Computed values

compound; case; functional; remark; desorption energy of the etch product [eV]
amorphous ZrF4; reaction Zr(hfac)3* + F* → Zr vacancy + ZrF(hfac)3(g) at a top Zr atom (originally bonded to 6 F), 1.39 nm² supercell; ωB97M-V//r2SCAN+rVV10; "not checked against measurements; a state may be metastable; crowded by its periodic images; one site of one small amorphous model"; 2.86